{"compound": "clean W(100)", "system": "one impact of a neutral 25 eV He atom, normally incident, aimed 1.36 Å from a top-layer W atom and 1.23 Å from one 1.5 Å deep, substrate temperature 0 K, depths relative to the highest substrate atom, negative above it", "method": "r2SCAN molecular dynamics", "remark": "one trajectory, not a mean", "Ek(slab) after 67.2 fs [eV]": 0.77, "Ek(slab) after 108.6 fs [eV]": 1.63}
{"compound": "clean Pt(111)", "system": "one impact of a neutral 4 eV Xe atom, incidence angle 45° from the surface normal, impact parameters 1.69 and 0.41 Å to two top-layer Pt atoms, slab at 0 K, depth measured from the topmost host atom, positive inward", "method": "r2SCAN molecular dynamics", "remark": "one trajectory, not a mean", "Ek(slab) after 1.3 fs [eV]": 0.00, "Ek(slab) after 27.2 fs [eV]": 0.00, "Ek(slab) after 53.7 fs [eV]": 0.00, "Ek(slab) after 80.2 fs [eV]": 0.00, "Ek(slab) after 107.3 fs [eV]": 0.02, "Ek(slab) after 131 fs [eV]": 0.27}
{"compound": "p(2×2) asymmetric-dimer model of clean Si(100)", "system": "one impact of a neutral 35 eV Ar atom, normally incident, aimed 1.79 Å from a top-layer Si atom and 0.84 Å from one 1.4 Å deep, substrate temperature 0 K, depths relative to the highest substrate atom, negative above it", "method": "r2SCAN molecular dynamics", "remark": "one trajectory, not a mean", "Ek(slab) after 1 fs [eV]": 0.00, "Ek(slab) after 6 fs [eV]": 0.00, "Ek(slab) after 11 fs [eV]": 0.01, "Ek(slab) after 16.1 fs [eV]": 0.06, "Ek(slab) after 21.3 fs [eV]": 0.36, "Ek(slab) after 26.9 fs [eV]": 1.44}